DFT results

| crystal | symmetry | method | remark | ΔH<sub>f</sub> [eV per atom] |
|---|---|---|---|---|
| CrRu<sub>2</sub> | Pnma | DFT-PBEsol | - | 0.08 |
| GaB<sub>4</sub>As<sub>5</sub> | Imm2 | WC | doubtful: it includes the strain energy of another functional's geometry | 0.00 |